Computed values

According to r²SCAN, tetragonal Sr4Ir (I41/amd, #141) has a Bader volume averaged over Sr sites of 36.7 Å³ and a Bader volume averaged over Ir sites of 59.1 Å³.
At the r²SCAN+rVV10 level, orthorhombic Ag3BiTe4 (Pmn21, #31) shows a Bader volume averaged over Ag sites of 25.1 Å³, a Bader volume averaged over Bi sites of 32.8 Å³ and a Bader volume averaged over Te sites of 39.5 Å³.
According to r²SCAN+rVV10, orthorhombic Rb3Np2S7 (Cmmm, #65) has a Bader volume averaged over Rb sites of 27.7 Å³, a Bader volume averaged over Np sites of 17.6 Å³ and a Bader volume averaged over S sites of 31.0 Å³.
At the r²SCAN level, trigonal RaMgCr2O8 (P-3m1, #164) shows a Bader volume averaged over Ra sites of 27.5 Å³, a Bader volume averaged over Mg sites of 4.6 Å³, a Bader volume averaged over Cr sites of 7.2 Å³ and a Bader volume averaged over O sites of 17.2 Å³.
At the r²SCAN+rVV10 level, cubic Cs2CaSnBr6 (Fm-3m, #225) shows a Bader volume averaged over Cs sites of 43.0 Å³, a Bader volume averaged over Ca sites of 13.2 Å³, a Bader volume averaged over Sn sites of 21.8 Å³ and a Bader volume averaged over Br sites of 42.4 Å³.
According to r²SCAN, Fe2CoZnC (C2/m) has a Bader volume averaged over Fe sites of 10.9 Å³, a Bader volume averaged over Co sites of 11.2 Å³, a Bader volume averaged over Zn sites of 13.4 Å³ and a Bader volume averaged over C sites of 8.8 Å³.
According to r²SCAN, Rb2SiF6 (Fm-3m) has a Bader volume averaged over Rb sites of 25.0 Å³, a Bader volume averaged over Si sites of 2.3 Å³ and a Bader volume averaged over F sites of 15.1 Å³.
At the r²SCAN+rVV10 level, monoclinic BaSn2S3 (Pm, #6) shows a Bader volume averaged over Ba sites of 25.5 Å³, a Bader volume averaged over Sn sites of 23.9 Å³ and a Bader volume averaged over S sites of 29.0 Å³.
According to r²SCAN+rVV10, monoclinic C16H10HgN4S4 (C2, #5) has a Bader volume averaged over Hg sites of 26.0 Å³, a Bader volume averaged over C sites of 10.1 Å³, a Bader volume averaged over N sites of 15.8 Å³, a Bader volume averaged over H sites of 6.8 Å³ and a Bader volume averaged over S sites of 25.8 Å³.
According to r²SCAN, davanite (K2TiSi6O15) has a Bader volume averaged over K sites of 20.5 Å³, a Bader volume averaged over Ti sites of 6.8 Å³, a Bader volume averaged over Si sites of 2.8 Å³ and a Bader volume averaged over O sites of 16.9 Å³.
According to r²SCAN, tetragonal Tb2MgGe2 (P4/mbm, #127) has a Bader volume averaged over Tb sites of 19.4 Å³, a Bader volume averaged over Mg sites of 12.5 Å³ and a Bader volume averaged over Ge sites of 30.5 Å³.
According to r²SCAN+rVV10, rhombohedral Tl6WCl12 (R-3, #148) has a Bader volume averaged over Tl sites of 31.3 Å³, a Bader volume averaged over W sites of 11.3 Å³ and a Bader volume averaged over Cl sites of 30.3 Å³.
At the r²SCAN+U level, rhombohedral Ba2FeWO6 (R-3m, #166) shows a Bader volume averaged over Ba sites of 22.3 Å³, a Bader volume averaged over Fe sites of 8.9 Å³, a Bader volume averaged over W sites of 8.4 Å³ and a Bader volume averaged over O sites of 13.0 Å³.
According to r²SCAN, tetragonal Ti2Ru5AlB2 (P4/mbm, #127) has a Bader volume averaged over Ti sites of 9.4 Å³, a Bader volume averaged over Ru sites of 17.2 Å³, a Bader volume averaged over Al sites of 5.2 Å³ and a Bader volume averaged over B sites of 7.2 Å³.
At the r²SCAN+rVV10 level, C8H16CuF6N4O4V (P2/c) shows a Bader volume averaged over F sites of 15.2 Å³.
At the r²SCAN level, tetragonal SrCu4SbP2 (P4/mmm, #123) shows a Bader volume averaged over Sr sites of 18.0 Å³, a Bader volume averaged over Cu sites of 13.8 Å³, a Bader volume averaged over Sb sites of 25.0 Å³ and a Bader volume averaged over P sites of 22.0 Å³.
According to r²SCAN, orthorhombic HfCrFe (Imma, #74) has a Bader volume averaged over Hf sites of 14.8 Å³, a Bader volume averaged over Cr sites of 14.4 Å³ and a Bader volume averaged over Fe sites of 15.8 Å³.
According to r²SCAN, orthorhombic Sc3CoAs2 (Pnma, #62) has a Bader volume averaged over Sc sites of 11.9 Å³, a Bader volume averaged over Co sites of 18.2 Å³ and a Bader volume averaged over As sites of 27.2 Å³.
According to r²SCAN+rVV10, rhombohedral Ba8RhAs3Br4 (R-3m, #166) has a Bader volume averaged over Ba sites of 30.1 Å³, a Bader volume averaged over Rh sites of 40.6 Å³, a Bader volume averaged over As sites of 45.7 Å³ and a Bader volume averaged over Br sites of 43.8 Å³.
According to r²SCAN, cubic MgVCoRu (F-43m, #216) has a Bader volume averaged over Mg sites of 4.6 Å³, a Bader volume averaged over V sites of 10.3 Å³, a Bader volume averaged over Co sites of 15.7 Å³ and a Bader volume averaged over Ru sites of 21.2 Å³.
At the r²SCAN level, tetragonal ScHfZr4Ge4 (P4/m, #83) shows a Bader volume averaged over Sc sites of 12.8 Å³, a Bader volume averaged over Hf sites of 18.6 Å³, a Bader volume averaged over Zr sites of 16.9 Å³ and a Bader volume averaged over Ge sites of 23.7 Å³.
At the r²SCAN level, Sc5RuAl2 (Pbam) shows a Bader volume averaged over Sc sites of 13.0 Å³, a Bader volume averaged over Ru sites of 34.2 Å³ and a Bader volume averaged over Al sites of 30.7 Å³.
At the r²SCAN+rVV10 level, monoclinic HgSnCl4 (C2/c, #15) shows a Bader volume averaged over Hg sites of 22.6 Å³, a Bader volume averaged over Sn sites of 23.1 Å³ and a Bader volume averaged over Cl sites of 30.3 Å³.
At the r²SCAN level, Sc6Co2Ga (Immm) shows a Bader volume averaged over Sc sites of 14.5 Å³, a Bader volume averaged over Co sites of 26.2 Å³ and a Bader volume averaged over Ga sites of 34.7 Å³.
According to r²SCAN, cubic La2MgAl (Fm-3m, #225) has a Bader volume averaged over La sites of 28.4 Å³, a Bader volume averaged over Mg sites of 22.6 Å³ and a Bader volume averaged over Al sites of 37.7 Å³.
At the r²SCAN+U level, Fr2RbVF6 (R-3m) shows a Bader volume averaged over Fr sites of 38.6 Å³, a Bader volume averaged over Rb sites of 23.6 Å³, a Bader volume averaged over V sites of 7.7 Å³ and a Bader volume averaged over F sites of 15.6 Å³.
At the r²SCAN+U level, orthorhombic NaSrFeF6 (P212121, #19) shows a Bader volume averaged over Na sites of 8.2 Å³, a Bader volume averaged over Sr sites of 17.2 Å³, a Bader volume averaged over Fe sites of 7.2 Å³ and a Bader volume averaged over F sites of 16.0 Å³.
According to r²SCAN+rVV10, LiBaTe2 (P4/nmm) has a Bader volume averaged over Li sites of 4.0 Å³, a Bader volume averaged over Ba sites of 28.6 Å³ and a Bader volume averaged over Te sites of 46.4 Å³.
At the r²SCAN+rVV10 level, Sr4Bi6Se13 (P21/m) shows a Bader volume averaged over Sr sites of 19.8 Å³, a Bader volume averaged over Bi sites of 24.2 Å³ and a Bader volume averaged over Se sites of 34.1 Å³.
According to r²SCAN+rVV10, BiNb3Te3 (P63/m) has a Bader volume averaged over Bi sites of 27.7 Å³, a Bader volume averaged over Nb sites of 16.3 Å³ and a Bader volume averaged over Te sites of 33.8 Å³.
According to r²SCAN+U, MgMo2O2(PO4)2 (P1) has a Bader volume averaged over Mg sites of 5.0 Å³, a Bader volume averaged over Mo sites of 11.3 Å³, a Bader volume averaged over P sites of 2.8 Å³ and a Bader volume averaged over O sites of 15.2 Å³.
At the r²SCAN+U level, monoclinic Ra2CaNpO6 (C2/m, #12) shows a Bader volume averaged over Ra sites of 26.9 Å³, a Bader volume averaged over Ca sites of 11.3 Å³, a Bader volume averaged over Np sites of 13.5 Å³ and a Bader volume averaged over O sites of 14.8 Å³.